Calculated properties

Formula; Space group; Functional; Result
PbYGaCl6; P42nm; r2SCAN+rVV10; "n-type DOS effective mass 2.5 m_0; effective DOS N_c (T = 300 K) 1e+20 cm⁻³; splitting between the lowest and second-lowest conduction bands 0.00 eV; effective hole mass 2.5 m_0; hole DOS effective mass 2.5 m_0; effective valence band density of states (300 K) 1e+20 cm⁻³"
NiTcBr6; P-31m; r2SCAN+U+rVV10; "n-type DOS effective mass 6.6 m_0; effective DOS N_c (T = 300 K) 4.3e+20 cm⁻³; energy separation to the next conduction band of the same spin 0.05 eV; effective hole mass 3.3 m_0; hole DOS effective mass 4.5 m_0; effective valence band density of states (300 K) 2.4e+20 cm⁻³"
C23H22BrN3O3; P1; r2SCAN+rVV10; "n-type DOS effective mass 21 m_0; effective DOS N_c (T = 300 K) 2.3e+21 cm⁻³; splitting between the lowest and second-lowest conduction bands 0.55 eV; effective hole mass 17 m_0; hole DOS effective mass 8.4 m_0; effective valence band density of states (300 K) 6.1e+20 cm⁻³"
Rb2WI2Cl4; I4/mmm; r2SCAN+U+rVV10; "n-type DOS effective mass 3.5 m_0; effective DOS N_c (T = 300 K) 1.7e+20 cm⁻³; energy separation to the next conduction band of the same spin 0.95 eV; effective hole mass 2.1 m_0; hole DOS effective mass 3.3 m_0; effective valence band density of states (300 K) 1.5e+20 cm⁻³"